Simulation summary

Crystal  Space group  Case  Method  Remark  Result
Co3Pt4Ni  I4/mmm, #139  neutral nickel-on-cobalt antisite (next to 4 Ni and 8 Pt), 32-atom host supercell  r2SCAN  -  mean radial displacement of the defect's first coordination shell (positive outward) -0.001 Å; largest atomic shift in the host crystal 0.014 Å
FeCoHfSi2  I-4m2, #119  -  HISS  -  calculated VBM–CBM gap 0.00 eV
Pd2NiTe4  C2/m, #12  (001) facet, 11.6 Å thick film  r2SCAN  -  calculated VBM–CBM gap 0.00 eV
AlGeTe3  P-31m, #162  two-dimensional (2D) nanosheet, 1-layer  HSE06+D3  -  EA 3.71 eV
Pd5Ni7  -  (100)-oriented slab, ~12 Å thick ({10-12} of the parent hexagonal lattice), outermost Pd replaced by Pt  HSE06  doubtful  workfunction 4.53 eV
TiRuCoAl  F-43m, #216  (110) facet, 10.4 Å thick film  r2SCAN  -  surface energy per unit area 2.78 J/m2
CoPtCu4  P-3m1, #164  (10-10) facet, 13.5 Å thick film  PBEsol  -  workfunction 4.88 eV
TiVN  P4/nmm, #129  (100) facet, 6.0 Å thick film  rVV10  -  near-Fermi-level density of states (DOS, window half-width ≈ 0.2 eV) 0.834 states/eV per atom
CsScCdCl6  P312  (11-20) surface, 6.7 Å film  r2SCAN  -  EA 3.71 eV
Pt2AuAg3  P-3m1  (0001) surface, 7.1 Å film  r2SCAN  -  surface energy per unit area 1.05 J/m2
SrPdBi2O6  R3  Ag substituting for Pd, 1 in 4  r2SCAN  doubtful: the cells may differ in a second way, such as a distortion that only some of them made, so their differences needn't come from the stated change  lattice volume change on a per-atom basis 2.586 %
K2PbCr2O8  R-3m, #166  neutral lead-on-chromium antisite, 26-atom host supercell  MN15  -  M_tot per cell 2 μB; highest spin magnetic moment among all atomic sites 0.418 μB
Tl2MnBr6  Fm-3m, #225  -  vdW-DF-cx  -  highest spin magnetic moment among all atomic sites 2.822 μB
MnGa2O4  C2/m, #12  (110) facet, 8.6 Å thick film  HSE06  not the ground state  highest spin magnetic moment among all atomic sites 4.377 μB
Ca2PbI6  P-31m  neutral Pb-on-Ca antisite, 27-atom cell, from the pure elements  rVV10  -  defect formation enthalpy ΔHf 3.02 eV
Sc2RuBi  P4/mmm, #123  scandium-site hafnium, 1 out of 16  PBEsol  -  near-Fermi-level density of states (DOS, window half-width ≈ 0.4 eV) 0.441 states/eV per atom
Ca2AlSi  Amm2, #38  (010) facet, 6.6 Å thick film  r2SCAN  -  mean nearest-neighbor separation 2.791 Å; slab thickness d between the centres of the outermost atoms 4.626 Å; minimum distance between any two atoms 2.463 Å
Al7P2As3Sb2  R3m, #160  neutral vacant arsenic site (site 3 of 3), 56-atom supercell, elemental reference states  MACE-MPA-0+D3(BJ) (machine-learned potential)  -  defect formation enthalpy ΔHf 3.43 eV
Ge5Si7  P-4m2, #115  neutral germanium-on-silicon antisite (site 2 of 4), 48-atom host supercell  LDA  -  calculated largest Eg near the Fermi energy 0.323 eV; calculated HOMO-LUMO energy gap ΔEHL 0.323 eV
Ta2S  P4/nmm, #129  two-dimensional (2D) nanosheet, 2-layer-thick film  r2SCAN+SOC  -  near-Fermi-level density of states (DOS, window half-width ≈ 0.2 eV) 0.494 states/eV per atom
CaCu3Se3  R-3, #148  -  LDA  -  near-Fermi-level density of states (DOS, window half-width ≈ 0.4 eV) 0.607 states/eV per atom
CaYPd5Si2  P4/mmm, #123  -  r2SCAN  -  near-Fermi-level density of states (DOS, window half-width ≈ 0.4 eV) 0.444 states/eV per atom
CoSn4  P4/nbm  (100) surface, 12.4 Å film  SOGGA  doubtful: it includes the strain energy of another functional's geometry  surface energy per unit area 1.09 J/m2
La2Pd4Zn3In  P-4m2, #115  neutral vacant palladium site (site 2 of 3), 30-atom supercell, elemental reference states  PET-MAD-S 1.6 (machine-learned potential)  -  defect formation enthalpy ΔHf 1.31 eV
Mg4Ru2AlIn  C2/m, #12  -  PBEsol  -  atomic volume 18.2 A^3/atom
TiNbMoZn  P4mm  (110) surface, 9.2 Å film  LDA  -  near-Fermi-level density of states (DOS, window half-width ≈ 0.2 eV) 0.934 states/eV per atom
W2MoS6  Cm, #8  two-dimensional (2D) nanosheet, 1-layer  LDA  -  EA 4.31 eV
La4BiAs2Te  P2/m, #10  neutral vacant arsenic site (site 1 of 2), 32-atom supercell, elemental reference states  LDA  doubtful: it includes the strain energy of another functional's geometry  defect formation enthalpy ΔHf 4.13 eV
BaAu2Sn  R-3m  (11-20) surface, 11.9 Å film  r2SCAN+SOC  -  calculated VBM–CBM gap 0.00 eV
Pt3SeTe5  P31m, #157  (10-10) facet, 6.0 Å thick film  r2SCAN  -  workfunction 5.23 eV
Mo3Zn  Pm-3n  Al substituting for Zn, 1 in 8  PBEsol  -  ΔE_sub -1.17 eV
Zr3FeN  Cmcm, #63  -  LDA  -  near-Fermi-level density of states (DOS, window half-width ≈ 0.4 eV) 0.814 states/eV per atom